Simulation summary

formula; space group; functional; remark; result; experiment
Ti₂Mo₂C₃Si; P6₃/mmc, hexagonal; LDA; -; DOS within ~0.4 eV of E_F 0.449 states/eV per atom; -
SiC; P3m1; PET-OMAD-S (machine-learned potential); -; "G_H 177.4 GPa; Hill Young's modulus E_H 416.5 GPa; energy relative to the P63mc phase 1.07 meV/atom; Poisson's ratio from the Hill-averaged bulk and shear moduli 0.174; empirical Vickers hardness estimate 26.79 GPa; polycrystalline longitudinal sound velocity 11.82 km s⁻¹"; "SiC (phase not stated): shear modulus 192 GPa, Poisson's ratio 0.14 (ceramic grade SiC-3), longitudinal speed of sound 12.5 km/s (macroscopically isotropic); SiC (α, P63mc): Young's modulus 400 GPa (ceramic, sintered), Vickers hardness 24 GPa (298 K, approximate value, micro Vickers indentation)"
Ta₅CrC₃Si₃; Cm, monoclinic; SevenNet-0 (machine-learned potential); without LO-TO splitting; highest optical phonon frequency at Γ 625 cm⁻¹; -
LiAg₃Cl₄; P4̄3m, cubic; optB88-vdW; -; "second-order elastic constant C11 32.01 GPa; second-order elastic constant C12 31.68 GPa; second-order elastic constant C44 -2.70 GPa"; -